{"formula": "PdC10N2H10I2", "sg": "C2/m", "xc": "r2SCAN+rVV10", "K/μ": 2.55, "longitudinal sound velocity [km/s]": 2.38, "transverse speed of sound [km/s]": 1.21, "Debye-averaged speed of sound [km/s]": 1.35, "Debye temperature [K]": 173, "lower limit of lattice thermal conductivity [W/mK]": 0.49}